Sr4Cu2O7 (P21/c), at 300 K; r2SCAN; lattice thermal conductivity along the a axis within a single 100 nm grain: 3.1 W/mK; phonon thermal conductivity in the b direction inside one 100 nm grain: 2.6 W/mK; phonon thermal conductivity in the c direction inside one 100 nm grain: 2.8 W/mK
Ba2Ti4O9F2 (C2/m); r2SCAN; c_v at 298 K: 0.513 kJ/(kg K)